Within LAK with a full core hole on r2SCAN geometries, an O atom (of a hydroxyl; neighbours Zn at 1.99 Å (which has 5 O), In at 2.21 Å (6 O), In at 2.45 Å (6 O); H at 0.967 Å; 0.97 Å from the defect) at interstitial H (charge +1; as a hydroxyl; nearest metals Zn at 2.5 Å, Ga at 2.5 Å, In at 2.6 Å, In at 2.8 Å and In at 2.9 Å) in non-crystalline In–Ga–Zn oxide with [In]:[Ga]:[Zn] = 3:1:2 (1 eV broadening applied, energy calibrant: measured ZnO peak) (remark: not checked against measurements; a learned potential made the glass) is found to have an O K-edge σ$_{abs}$ at peak 1 of 2 of 1.66 Mb and a σ$_{peak}$ (O K-edge, 2nd of 2 peaks) of 0.78 Mb.
Within rev-vdW-DF2, solid CH8BN (SMILES [BH3-][NH2+]C) (molecular solid, space group: Pnma, formula units per primitive cell: 4) is found to have a D$_{calc}$ of 0.866 g/cc, a shortest lattice parameter of 4.907 Å, a second-longest unit-cell edge of 6.425 Å, a largest lattice constant of 10.918 Å and a lowest optical phonon frequency ω$_{opt}$(Γ) of 59 cm⁻¹.
Within r2SCAN+rVV10, the reaction AlMe3 → AlMe2* + Me* (dissociative adsorption) on Ru(0001)-(2×2)-O surface (0.25 ML, hcp sites) (in-plane supercell area 1.01 nm²) (remark: this method missed its lab check on barriers; a barrierless path may exist; a higher saddle may lie on the way; the saddle covers only a later part of the step) is found to have an energy barrier measured from the start of the path of 0.00 eV, an energy of the transition state above the separated reactants of -1.83 eV, a reverse activation energy of 0.52 eV and an overall activation energy, largest rise from any state to a later one of 0.00 eV.
the gas-phase dissociative ionization e⁻ + SbCl2(NHMe) → SbCl(NHMe)⁺ + Cl + 2 e⁻ was studied in CCSD(T)//ωB97X-D3(BJ) (remark: not checked against measurements), where its thermodynamic energy threshold E$_{thr}$ at 0 K equals 10.46 eV.